DFT results

InGaPSb (space group R3m) (+3.6% uniaxial strain along [0001], other dimensions held) was studied in DFT-r2SCAN, where its mean nearest-neighbour (NN) spacing equals 2.612 Å, its shortest bond length from Ga to its first coordination sphere equals 2.557 Å and its distance from gallium to the furthest atom in its first coordination sphere equals 2.737 Å. Within DFT-r2SCAN, W₂V₂CN₃ (space group Cmmm) (on the lattice of Ti2V2CN3) is found to have a mean nearest-neighbour (NN) spacing of 2.065 Å and an average distance from the W site to its 6 nearest neighbors of 2.094 Å. Within DFT-r2SCAN, Sn₅S₂Se₂Te (space group R3m) (on the lattice of Ge5S2Se2Te) is found to have a mean nearest-neighbour (NN) spacing of 2.843 Å and a Sn-site bond distance averaged over the first neighbor shell of 2.856 Å. PbSiS₂Se₂ (space group C2) (on the lattice of GeSiS2Se2) was studied in DFT-r2SCAN, where its mean nearest-neighbour (NN) spacing equals 2.228 Å and its average distance from the Pb site to its 4 nearest neighbors equals 2.581 Å.